optB88-vdW//r²SCAN+rVV10 run on bare W(110), reaction HfCp2Cl2 → Hf(C5H5)2Cl* + Cl* (HfCp2Cl2 = dichlorobis(cyclopentadienyl)hafnium) at a full inhibitor layer of butanethiol (bound by BuSH → C4H9S* + ½ H2; 6.1 per nm²), 1.48 nm² cell (remark: not checked against measurements; a structure isn't fully relaxed; a surface atom is drawn up, over an unknown barrier; from a constrained structure, not a true saddle; its electronic state is in doubt) finished: transition-state energy (relative to the separated reactants) = 7.02 eV, activation barrier (from the adsorbed state) = 7.54 eV
transition-state theory on r²SCAN+rVV10 run on hydroxylated rutile-type SnO2(110) with 4.7 μ1-OH and 4.7 μ2-OH per nm², reaction O-H* + MoF6 → O-MoF5* + HF, 1.29 nm² cell, gas at 10 Pa (remark: this method missed its lab check on sticking probabilities; a lower path may exist; a proton moves first, over the path's highest saddle; other bonds change too; sensitive to the slab's thickness) finished: log10 of the reverse rate constant in s⁻¹ (250 °C) = 10.7, log10 of the reaction probability per collision (250 °C) = -0.2
transition-state theory on r²SCAN+rVV10 run on amorphous Si3N4 with 4.3×10¹⁴ cm⁻² NH2 and 4.3×10¹⁴ cm⁻² NH, reaction N-H* + HfCp(NMe2)3 → N-Hf(C5H5)(NMe2)2* + HNMe2 (HfCp(NMe2)3 = (cyclopentadienyl)tris(dimethylamido)hafnium), 1.16 nm² cell, gas at 10 Pa (remark: this method missed its lab check on sticking probabilities; a lower, reacted state exists; its edge-sharing tetrahedra may be unusually reactive; one patch of a glass that a learned potential made; the slab has a lower form) finished: Arrhenius activation energy of the reaction from the adsorbed state (250 °C) = 0.52 eV, log10 of the prefactor of the reaction from the adsorbed state in s⁻¹ (250 °C) = 11.1, log10 of the rate constant of the reaction from the adsorbed state in s⁻¹ (250 °C) = 6.1, log10 of the reverse rate constant in s⁻¹ (250 °C) = 10.0, log10 of the reaction probability per collision (250 °C) = -3.7
transition-state theory on r²SCAN+rVV10 run on bare Cu(110), reaction Ru(tmm)(CO)3 → Ru(CO)3* + tmm* (Ru(tmm)(CO)3 = tricarbonyl(trimethylenemethane)ruthenium) at a full inhibitor layer of (dimethylamino)trimethylsilane (bound by SiMe3(NMe2) → SiC5H14N* + ½ H2; 1.9 per nm²), less one molecule per cell,, 1.08 nm² cell, gas at 10 Pa (remark: not checked against measurements; from a constrained structure, not a true saddle; with estimated vibrations) finished: Arrhenius activation energy of the reaction from the adsorbed state (250 °C) = 0.88 eV, log10 of the prefactor of the reaction from the adsorbed state in s⁻¹ (250 °C) = 13.1, log10 of the rate constant of the reaction from the adsorbed state in s⁻¹ (250 °C) = 4.6, log10 of the reverse rate constant in s⁻¹ (250 °C) = 1.3, log10 of the forward rate per site in s⁻¹, ignoring the reverse reaction (250 °C) = 4.0